Crystal, System, Theory, Remark, Thermodynamic transition level ε(-1/-2) relative to the Ge valence band maximum [eV]
N substituting for the Ge atom at a dangling-bond site (three Ge back bonds) near the SiO2/Ge(001) interface, "in the germanium, 1.0 Å away from interface 2", TASK, one site in one model; one charge is only metastable; the same calculation in HSE06 missed its lab check, 0.85